[r²SCAN] La2HgTiO6 in #14: bulk elastic modulus = 151 GPa
[r2SCAN, without spin-orbit coupling, averaged at 300 K, over all directions] Ca3PbCdS5 in #8: average effective mass of holes = 0.37 m0
[r2SCAN+D4] Nb2S in Fmm2: density = 7.24 g cm⁻³, energy above the lowest-energy combination of other phases = 8 meV per atom, DOS at EF = 0.32 per eV per atom
[HSE06+D3] InNHCl in #14: calculated band gap = 3.73 eV
[r²SCAN] Li2Mo3Se4 in #148: density = 6.03 g cm⁻³, energy above the lowest-energy combination of other phases = 22 meV per atom, cohesive energy per atom = 4.22 eV per atom
[r²SCAN] Ca2PdAu in #123: shear modulus G = 26 GPa, E = 68 GPa
[r²SCAN] Sc4IrGa12 in Im-3m: shear modulus G = 56 GPa, E = 141 GPa
[r2SCAN+D4] Y2SiTe4 in #166: formation energy per atom = -1.03 eV per atom
[r2SCANh] NaSr4GaAs2Te3 in #14: calculated minimum direct energy gap = 2.02 eV, calculated SOC-corrected band gap = 1.88 eV, density = 4.62 g cm⁻³, energy above the lowest-energy combination of other phases = 28 meV per atom
[r²SCAN] BaSi4O9 in P321: formation energy per atom = -3.08 eV per atom
[r²SCAN] BiScO4 in #13, (11-1) face: γ_surf = 1.18 J/m2
[r²SCAN] SrTa4Ru5 in P4/mmm: bulk elastic modulus = 168 GPa
[GGA-PBEsol] Co2CN in #187: bulk elastic modulus = 316 GPa
[r²SCAN] MgAl2SiP4 in #31, (120) face: γ_surf = 0.87 J/m2
[RPBE] Ni2PtIrO8 in #65, (010) face, slab: large: E_ads(H) from RPBE = -1.48 eV
[HSE] RbHfAsSe in #160: calculated band gap = 1.10 eV
[r²SCAN] Hf3NiPt2 in C2/c: density = 15.29 g cm⁻³, energy above the lowest-energy combination of other phases = 8 meV per atom, cohesive energy per atom = 6.82 eV per atom, DOS at EF = 0.47 per eV per atom
[r²SCAN] CoPd9 in P4/mmm: formation energy per atom = -0.01 eV per atom
[r²SCAN] CaPtCu4 in P-6m2, (10-10) surface: γ_surf = 1.30 J/m2
[the study of a defect (r2SCAN, against HSE06's band edges, with one trapped carrier's self-interaction removed)] ordered PbZr0.4Ti0.6O3 in #25, Tl substituting for Pb (TlPb): photon energy at the acceptor emission maximum = 1.96 eV, ΔHf of the defect at EF = E_VBM + Eg/2 in its most favorable growth limit = -0.26 eV
[r²SCAN] Y3Pd8Si8 in #123, He in an interstitial position (He_{i}) (remark: in a cell of 19 atoms): binding energy Eb of one inserted He atom = -0.32 eV, ΔV on adding one He atom = 1.4 Å³
[HSEsol] LiSr2MgZnGaN4 in P21: calculated band gap = 2.78 eV
[r²SCAN] LuHf2IrGeAs in #59: magnetic moment per atom = 0.00 μB/atom
[r²SCAN] Fe9Ni16Ag2Hg in #123: calculated band gap = 0.00 eV